Crystal & Symmetry & Functional & Density [g/cm3] & ⟨d$_{NN}$⟩ [Å] & Lattice constant a [Å] & Cell parameter along the c axis [Å] & Average distance between Se and its 4 nearest neighbours [Å] & Average distance between S and its 4 nearest neighbours [Å] \\
\hline
Bi$_{4}$Ir$_{4}$SeS$_{3}$ & R3 & HSE06 & 12.48 & 2.520 & 8.780 & 10.64 & 2.554 & 2.503 \\